Simulation summary

compound, space group, method, remark, result
La2Rh2Zn, C2/c, PET-OMAD-S (machine-learned potential), -, Hill-averaged shear modulus G_H 16.21 GPa; polycrystalline Young's modulus (Hill) 45.80 GPa; ν (Hill average) 0.412; polycrystalline longitudinal elastic wave velocity v_l 3.562 km s⁻¹; polycrystalline transverse sound velocity 1.375 km s⁻¹; θ_D from elastic constants 167.6 K
Co3Rh2PtNi2, Cm, PET-OMat-S (machine-learned potential), -, Hill-averaged shear modulus G_H 93.09 GPa; polycrystalline Young's modulus (Hill) 233.8 GPa; highest phonon frequency at q = 0 for the cell used in the calculation 266.9 cm-1; ΔH_mix relative to Co5PtNi2 (Cm) and Rh5PtNi2 (Cm) 11.42 meV/atom; ν (Hill average) 0.256; polycrystalline longitudinal elastic wave velocity v_l 4.947 km s⁻¹
Co6NiPdPt, Cm, EAM (force field), -, Hill-averaged shear modulus G_H 56.34 GPa; polycrystalline Young's modulus (Hill) 153.5 GPa; highest phonon frequency at q = 0 for the cell used in the calculation 274.4 cm-1; ΔH_mix relative to Co6Pt2Ni (C2/m) and Co6Pd2Ni (C2/m) 6.005 meV/atom; ν (Hill average) 0.362; polycrystalline longitudinal elastic wave velocity v_l 4.860 km s⁻¹
ZrTaSi, I4/mmm, PET-OMat-S (machine-learned potential), -, Hill-averaged shear modulus G_H 67.99 GPa; polycrystalline Young's modulus (Hill) 177.3 GPa; elastic constant C11 203.3 GPa; elastic constant C12 170.4 GPa; elastic constant C13 76.99 GPa; elastic constant C33 301.3 GPa
Al2Co3Si, P4/mmm, MACE-MPA-0 (machine-learned potential), -, Hill-averaged shear modulus G_H 102.7 GPa; polycrystalline Young's modulus (Hill) 263.9 GPa; elastic constant C11 307.0 GPa; elastic constant C12 160.6 GPa; elastic constant C13 159.2 GPa; elastic constant C33 268.7 GPa
ordered YSb2O4Br0.5Cl0.5, I4/mmm, SevenNet-0 (machine-learned potential), -, Hill-averaged shear modulus G_H 28.61 GPa; polycrystalline Young's modulus (Hill) 74.55 GPa; elastic constant C11 195.6 GPa; elastic constant C12 38.30 GPa; elastic constant C13 26.43 GPa; elastic constant C33 67.93 GPa
ordered Mg0.4Cd0.6S0.2Te0.8, Cm, DFT-PBEsol, -, Hill-averaged shear modulus G_H 13.70 GPa; polycrystalline Young's modulus (Hill) 37.03 GPa; ν (Hill average) 0.352; polycrystalline longitudinal elastic wave velocity v_l 3.497 km s⁻¹; polycrystalline transverse sound velocity 1.672 km s⁻¹
C3MnSc3, Cmcm, PET-OMat-S (machine-learned potential), -, Hill-averaged shear modulus G_H 77.67 GPa; polycrystalline Young's modulus (Hill) 196.9 GPa; ν (Hill average) 0.268; polycrystalline longitudinal elastic wave velocity v_l 7.752 km s⁻¹; polycrystalline transverse sound velocity 4.365 km s⁻¹; θ_D from elastic constants 612.7 K
CoFe4Si, P4/mmm, MACE-MPA-0 (machine-learned potential), -, Hill-averaged shear modulus G_H 103.4 GPa; polycrystalline Young's modulus (Hill) 266.4 GPa; elastic constant C11 296.9 GPa; elastic constant C12 163.7 GPa; elastic constant C13 169.3 GPa; elastic constant C33 289.6 GPa
AgCsS2Zn, Cmme, MACE-MPA-0+D3(BJ) (machine-learned potential), -, Hill-averaged shear modulus G_H 10.58 GPa; polycrystalline Young's modulus (Hill) 27.80 GPa; highest phonon frequency at q = 0 for the cell used in the calculation 329.6 cm-1; ν (Hill average) 0.314; polycrystalline longitudinal elastic wave velocity v_l 2.882 km s⁻¹; polycrystalline transverse sound velocity 1.502 km s⁻¹
Co3FeNi2, P3m1, SevenNet-0 (machine-learned potential), -, Hill-averaged shear modulus G_H 63.24 GPa; polycrystalline Young's modulus (Hill) 161.9 GPa; elastic constant C11 209.1 GPa; elastic constant C12 52.79 GPa; elastic constant C13 67.38 GPa; elastic constant C33 346.4 GPa
Ge2Hf2Mo, P4/mbm, PET-OMat-S (machine-learned potential), -, Hill-averaged shear modulus G_H 95.54 GPa; polycrystalline Young's modulus (Hill) 238.2 GPa; elastic constant C11 279.7 GPa; elastic constant C12 127.0 GPa; elastic constant C13 92.57 GPa; elastic constant C33 236.9 GPa
BaMgAu2Ga, I-4m2, PET-MAD-S 1.6 (machine-learned potential), doubtful: it relaxed to a cell whose proportions differ from the given one's by over 8%, Hill-averaged shear modulus G_H 17.87 GPa; polycrystalline Young's modulus (Hill) 48.71 GPa; elastic constant C11 88.79 GPa; elastic constant C12 40.27 GPa; elastic constant C13 52.11 GPa; elastic constant C33 67.98 GPa
AlCo3Sc2, P63/mmc, MACE-MPA-0 (machine-learned potential), -, Hill-averaged shear modulus G_H 34.89 GPa; polycrystalline Young's modulus (Hill) 95.35 GPa; elastic constant C11 204.7 GPa; elastic constant C12 85.65 GPa; elastic constant C13 82.93 GPa; elastic constant C33 165.8 GPa
AgBHg2Se4, I-4, PET-MAD-S 1.6 (machine-learned potential), -, Hill-averaged shear modulus G_H 19.71 GPa; polycrystalline Young's modulus (Hill) 53.21 GPa; elastic constant C11 78.32 GPa; elastic constant C12 49.91 GPa; elastic constant C13 49.98 GPa; elastic constant C33 76.35 GPa
ordered Zr4Zn0.5Cd1.5O, P1, SevenNet-0 (machine-learned potential), doubtful: it relaxed to a cell whose proportions differ from the given one's by over 8%, Hill-averaged shear modulus G_H 33.56 GPa; polycrystalline Young's modulus (Hill) 87.36 GPa; highest phonon frequency at q = 0 for the cell used in the calculation 398.6 cm-1; ΔH_mix relative to Zr4Zn2O (C2/m) and Zr4Cd2O (C2/m) 15.10 meV/atom; ν (Hill average) 0.302; polycrystalline longitudinal elastic wave velocity v_l 4.102 km s⁻¹
ordered HgS0.4Te0.6, I-4m2, DFT-PBEsol, -, Hill-averaged shear modulus G_H 12.98 GPa; polycrystalline Young's modulus (Hill) 35.70 GPa; elastic constant C11 73.43 GPa; elastic constant C12 28.98 GPa; elastic constant C13 42.06 GPa; elastic constant C33 56.76 GPa
AgBaLaS3, P21/m, MACE-MPA-0 (machine-learned potential), -, Hill-averaged shear modulus G_H 27.38 GPa; polycrystalline Young's modulus (Hill) 70.28 GPa; ν (Hill average) 0.284; polycrystalline longitudinal elastic wave velocity v_l 4.194 km s⁻¹; polycrystalline transverse sound velocity 2.305 km s⁻¹; θ_D from elastic constants 258.9 K
Co3CuPt2Ti2, Pm, PET-OMat-S (machine-learned potential), -, Hill-averaged shear modulus G_H 77.29 GPa; polycrystalline Young's modulus (Hill) 202.3 GPa; highest phonon frequency at q = 0 for the cell used in the calculation 259.2 cm-1; ΔH_mix relative to TiPtCu2 (P21/m) and TiPtCo2 (P21/m) 18.74 meV/atom; ν (Hill average) 0.309; polycrystalline longitudinal elastic wave velocity v_l 4.945 km s⁻¹
BiCdCl6Rb, P312, PET-OMAD-S (machine-learned potential), -, Hill-averaged shear modulus G_H 4.68 GPa; polycrystalline Young's modulus (Hill) 12.55 GPa; elastic constant C11 27.15 GPa; elastic constant C12 16.86 GPa; elastic constant C13 9.89 GPa; elastic constant C33 11.09 GPa
Al2SeSTe, Cc, DFT-r2SCAN, -, Hill-averaged shear modulus G_H 21.19 GPa; polycrystalline Young's modulus (Hill) 51.22 GPa; ΔH_mix relative to Al2Se2Te (I41md) and Al2S2Te (I41md) 1.235 meV/atom; ν (Hill average) 0.208; polycrystalline longitudinal elastic wave velocity v_l 4.016 km s⁻¹; polycrystalline transverse sound velocity 2.437 km s⁻¹
Ga5N2P2Sb, R3m, DFT-PBEsol, -, Hill-averaged shear modulus G_H 35.41 GPa; polycrystalline Young's modulus (Hill) 93.18 GPa; elastic constant C11 135.9 GPa; elastic constant C12 55.29 GPa; elastic constant C13 51.93 GPa; elastic constant C33 171.0 GPa
Cs2Se4SrZn2, C2/m, MACE-MPA-0+D3(BJ) (machine-learned potential), -, Hill-averaged shear modulus G_H 16.02 GPa; polycrystalline Young's modulus (Hill) 40.17 GPa; ν (Hill average) 0.254; polycrystalline longitudinal elastic wave velocity v_l 3.171 km s⁻¹; polycrystalline transverse sound velocity 1.821 km s⁻¹; θ_D from elastic constants 192.6 K
BeCl3Cs, C2/m, PET-OMat-S (machine-learned potential), -, Hill-averaged shear modulus G_H 3.98 GPa; polycrystalline Young's modulus (Hill) 10.39 GPa; ν (Hill average) 0.306; polycrystalline longitudinal elastic wave velocity v_l 2.308 km s⁻¹; polycrystalline transverse sound velocity 1.221 km s⁻¹; θ_D from elastic constants 129.5 K
InO4Ru, P2/c, MACE-MPA-0 (machine-learned potential), not the ground state, Hill-averaged shear modulus G_H 50.03 GPa; polycrystalline Young's modulus (Hill) 133.5 GPa; ν (Hill average) 0.334; polycrystalline longitudinal elastic wave velocity v_l 5.610 km s⁻¹; polycrystalline transverse sound velocity 2.801 km s⁻¹; θ_D from elastic constants 407.0 K
Co3RhSc2Sn2, Fmmm, MACE-MPA-0 (machine-learned potential), -, Hill-averaged shear modulus G_H 52.01 GPa; polycrystalline Young's modulus (Hill) 136.2 GPa; highest phonon frequency at q = 0 for the cell used in the calculation 218.7 cm-1; ΔH_mix relative to ScCo2Sn (P4/mmm) and ScRh2Sn (P4/mmm) 18.07 meV/atom; ν (Hill average) 0.310; polycrystalline longitudinal elastic wave velocity v_l 4.803 km s⁻¹
ordered Ta0.75Nb0.25Mo, Im-3m, DFT-PBEsol, doubtful, Hill-averaged shear modulus G_H 94.90 GPa; polycrystalline Young's modulus (Hill) 252.2 GPa; elastic constant C11 420.5 GPa; ν (Hill average) 0.329; polycrystalline longitudinal elastic wave velocity v_l 5.352 km s⁻¹; polycrystalline transverse sound velocity 2.704 km s⁻¹
Na2ZnSnS4, I-42m, DFT-r2SCAN, -, Hill-averaged shear modulus G_H 8.88 GPa; polycrystalline Young's modulus (Hill) 24.88 GPa; elastic constant C11 48.78 GPa; elastic constant C12 43.72 GPa; elastic constant C13 30.26 GPa; elastic constant C33 70.57 GPa
AgCu7, P4/mmm, PET-OMat-S (machine-learned potential), -, Hill-averaged shear modulus G_H 40.46 GPa; polycrystalline Young's modulus (Hill) 110.2 GPa; elastic constant C11 191.8 GPa; elastic constant C12 85.10 GPa; elastic constant C13 122.5 GPa; elastic constant C33 148.6 GPa
ordered Fr2KI2.5Cl0.5, P-3m1, DFT-PBEsol, -, Hill-averaged shear modulus G_H 4.38 GPa; polycrystalline Young's modulus (Hill) 11.57 GPa; elastic constant C11 15.15 GPa; elastic constant C12 7.24 GPa; elastic constant C13 9.60 GPa; elastic constant C33 13.74 GPa
Ga2Al2S2TeSe3, P1, PET-OMAD-S (machine-learned potential), -, Hill-averaged shear modulus G_H 20.78 GPa; polycrystalline Young's modulus (Hill) 50.57 GPa; highest phonon frequency at q = 0 for the cell used in the calculation 462.3 cm-1; ΔH_mix relative to GaAlSSe2 (Cc) and GaAlSTe2 (Cc) 2.046 meV/atom; ν (Hill average) 0.217; polycrystalline longitudinal elastic wave velocity v_l 3.703 km s⁻¹
AgCuZn2, Imma, SevenNet-0 (machine-learned potential), -, Hill-averaged shear modulus G_H 13.16 GPa; polycrystalline Young's modulus (Hill) 37.72 GPa; highest phonon frequency at q = 0 for the cell used in the calculation 199.4 cm-1; ν (Hill average) 0.433; polycrystalline longitudinal elastic wave velocity v_l 3.623 km s⁻¹; polycrystalline transverse sound velocity 1.248 km s⁻¹